{"formula": "Pd (111) [Fm-3m]/KNO3 (11-20) [R3m] interface", "xc": "r2SCAN+rVV10 with HSE06 band edges", "remark": "this method failed a lab check: a barrier's change between two metals on one substrate", "electron barrier [eV]": 1.46, "hole barrier [eV]": 3.59}
{"formula": "LaGa2 (10-12) [P6/mmm]/ZnSnSb2 (100) [I-42d] interface, lattice match 2", "xc": "r2SCAN+rVV10 with HSE06 band edges", "remark": "this method failed a lab check: a barrier's change between two metals on one substrate", "electron barrier [eV]": 0.459, "hole barrier [eV]": -0.0969}
{"formula": "Mo3Ga (100) [Pm-3n]/CaGe2O5 (100) [P-1] interface", "xc": "r2SCAN+rVV10 with HSE06 band edges", "remark": "this method failed a lab check: a barrier's change between two metals on one substrate", "electron barrier [eV]": 1.20, "hole barrier [eV]": 3.47}
{"formula": "TaN (100) [Fm-3m]/Na2Se (111) [Fm-3m] interface, lattice match 2", "xc": "r2SCAN+rVV10 with HSE06 band edges", "remark": "this method failed a lab check: a barrier's change between two metals on one substrate", "electron barrier [eV]": 0.385, "hole barrier [eV]": 2.56}
{"formula": "In (101) [I4/mmm]/MoS2 (0001) [R3m] interface", "xc": "r2SCAN+rVV10 with HSE06 band edges", "remark": "this method failed a lab check: a barrier's change between two metals on one substrate", "electron barrier [eV]": 0.364, "hole barrier [eV]": 1.05}
{"formula": "Pt (100) [Fm-3m]/ZnAl2Te4 (100) [I-4] interface", "xc": "r2SCAN+rVV10 with HSE06 band edges", "remark": "this method failed a lab check: a barrier's change between two metals on one substrate", "electron barrier [eV]": 1.56, "hole barrier [eV]": 0.640}
{"formula": "Pb (111) [Fm-3m]/InSe (0001) [P63/mmc] interface", "xc": "r2SCAN+rVV10 with HSE06 band edges", "remark": "this method failed a lab check: a barrier's change between two metals on one substrate", "electron barrier [eV]": -0.322, "hole barrier [eV]": 1.44}
{"formula": "HfN (100) [Fm-3m]/BeTe (110) [F-43m] interface", "xc": "r2SCAN+rVV10 with HSE06 band edges", "remark": "this method failed a lab check: a barrier's change between two metals on one substrate", "electron barrier [eV]": 0.923, "hole barrier [eV]": 1.46}